Simulation summary

formula & symmetry & method & E_B of the lowest-lying exciton with ionic screening included [eV] & radius of the lowest-energy exciton including ionic screening [angstrom] & relative reduction in binding energy of the lowest exciton (direct or indirect) due to ionic screening [%] & energy below which phonons contribute 90% of the ionic screening [meV] \\
\hline
BaS3 & P-421m & r2SCAN+rVV10 & 0.1051 & 7.7 & 40 & 30 \\
Cs6MgS4 & P63mc & r2SCAN+rVV10 & 0.2545 & 5.3 & 36 & 39 \\